Computed values

reaction SiH₂I₂* → SiHI₂* + H* on Si-terminated PtSi(011) (axes b < a < c) precovered with 15.8 Si per nm², 1.58 nm² cell; optB88-vdW//rev-vdW-DF2 (remark: the same calculation in rev-vdW-DF2 missed its lab check on clean surfaces' barriers; the search may have missed a lower arrangement of the layer; it binds differently on the clean surface); energy of the transition state less that on the clean surface, both relative to the gas: 0.02 eV
the reaction SiHCl3* → SiHCl2* + Cl* on Si-terminated tetragonal MoSi2(112) precovered with 12.1 O per nm², 1.24 nm² cell; r2SCAN+rVV10//rev-vdW-DF2 (remark: the same calculation in rev-vdW-DF2 missed its lab check on clean surfaces' barriers; the layer has a lower arrangement that the search missed; the surface itself rearranges; may include a further rebuilding of the surface; the barrier may be too low, as DFT didn't follow the whole path; it binds differently on the clean surface); energy of the transition state less that on the clean surface, both relative to the gas: 0.55 eV
the reaction Ni(acac)2* → Ni(CH3C(O)CHC(CH2)O)(acac)* + H* on Ni/Si-terminated NiSi(111) precovered with 2.6 N(CH3)2 per nm², 1.54 nm² cell, acac: acetylacetonate; RPBE//rev-vdW-DF2 (remark: a lower path, on which other bonds change too, may exist; only an estimate, as no saddle converged; it binds differently on the clean surface); energy of the transition state less that on the clean surface, both relative to the gas: 3.25 eV
elementary step CH₃CCCCH₂* → CH₃CC* + CH₂C* over the Al/Rh termination of RhAl(110) after deposition of 15.8 Al atoms per nm², 1.01 nm² cell; rev-vdW-DF2 (remark: this method missed its lab check on clean surfaces' barriers; the surface itself rearranges; the clean surface was searched harder than the layer; only an estimate, as no saddle converged); energy of the transition state less that on the clean surface, both relative to the gas: 0.01 eV
reaction Ru(C2H5)Cp(CO)2* + H* → Ru(C2H5)(CO)2* + CpH* on Ru(10-15) precovered with 11.8 H per nm², 1.69 nm² cell; RPBE//rev-vdW-DF2 (remark: only an estimate, as no saddle converged; it binds differently on the clean surface; the clean surface's cell may differ in width; the clean surface's value is doubtful); energy of the transition state less that on the clean surface, both relative to the gas: 2.72 eV
reaction Ir(MeCp)(cod)* → Ir(cod)* + (MeCp)* on Ir(111) precovered with 5.6 NH per nm², 1.61 nm² cell, cod: 1,5-cyclooctadiene; r2SCAN+rVV10//rev-vdW-DF2 (remark: the same calculation in rev-vdW-DF2 missed its lab check on clean surfaces' barriers; the layer has a lower arrangement that the search missed; the search may have missed a lower arrangement of the layer; DFT didn't follow the whole path; it binds differently on the clean surface; the clean surface's value is doubtful); energy of the transition state less that on the clean surface, both relative to the gas: 1.30 eV
the reaction TiCpCl3* → TiCl3* + (Cp)* on Al-terminated Al3Ti(110) precovered with 2.9 CH3CH(CH2)CH3 per nm², 1.4 nm² cell; rev-vdW-DF2 (remark: this method missed its lab check on clean surfaces' barriers; the barrier may be too high, as the path starts above the reactants' lowest state; the layer rearranges into a higher form than its reference, and a lower one may exist; the search may have missed a lower arrangement of the layer; the clean surface's value is doubtful); energy of the transition state less that on the clean surface, both relative to the gas: 1.18 eV
SiHCl₃* → SiHCl₂* + Cl* on Si-terminated IrSi(011) (b < a < c) with 19.1 Ir nm⁻² preadsorbed, 1.57 nm² cell; optB88-vdW//rev-vdW-DF2 (remark: the same calculation in rev-vdW-DF2 missed its lab check on clean surfaces' barriers; the surface itself rearranges; the clean surface's value is doubtful; the saddle is mainly another motion than the bond's breaking; it binds differently on the clean surface); energy of the transition state less that on the clean surface, both relative to the gas: -0.07 eV
the reaction SiH2Cl2* → SiHCl2* + H* on Si-terminated Mo3Si(110) precovered with 8.9 Cl per nm², 1.35 nm² cell; r2SCAN+rVV10//rev-vdW-DF2 (remark: the same calculation in rev-vdW-DF2 missed its lab check on clean surfaces' barriers; the barrier may be too low, as DFT didn't follow the whole path; it binds differently on the clean surface); energy of the transition state less that on the clean surface, both relative to the gas: 3.12 eV
reaction Al(C2H5)3* → Al(C2H5)2* + C2H5* on Al-terminated RuAl(100) precovered with 2.5 acac per nm², 1.61 nm² cell, acac: acetylacetonate; RPBE//rev-vdW-DF2 (remark: the clean surface's cell may differ in width); energy of the transition state less that on the clean surface, both relative to the gas: 2.27 eV
the reaction CH2N* → HCN* + H* on Al-terminated θ-CuAl2(001) precovered with 8.2 N per nm², 1.46 nm² cell; rev-vdW-DF2 (remark: this method missed its lab check on clean surfaces' barriers; the layer has a lower arrangement that the search missed; the surface itself rearranges; the layer rearranges into a higher form than its reference, and a lower one may exist; the search may have missed a lower arrangement of the layer; may include a further rebuilding of the surface); energy of the transition state less that on the clean surface, both relative to the gas: -0.65 eV
reaction Rh(acac)(cod)* → Rh(cyclo[CH2CH2CHCHCH2CHCHCH])(acac)* + H* on Rh(111) precovered with 15.9 Zn per nm², 1.57 nm² cell, acac: acetylacetonate, cod: 1,5-cyclooctadiene; r2SCAN+rVV10//rev-vdW-DF2 (remark: the same calculation in rev-vdW-DF2 missed its lab check on clean surfaces' barriers; the slab's lower magnetic state isn't used; it binds differently on the clean surface); energy of the transition state less that on the clean surface, both relative to the gas: 3.10 eV